Computed values

tetragonal IrPtLaP₂ (space group I4̄m2) | PET-OMAD-S (machine-learned potential) (remark: doubtful: it relaxed to a cell whose proportions differ from the given one's by over 8%) | lowest optical-branch frequency at the BZ center (negative for an imaginary mode) 46.91 1/cm
tetragonal Ga₃MgBa (space group I4̄m2) | PET-OMAD-S (machine-learned potential) | lowest optical-branch frequency at the BZ center (negative for an imaginary mode) 65.00 1/cm